According to HSE06@PBE, ordered Ge0.5Si0.5O2 (I-4) (under biaxial strain of +1.5% in the (110) plane) has a calculated band gap of 6.28 eV.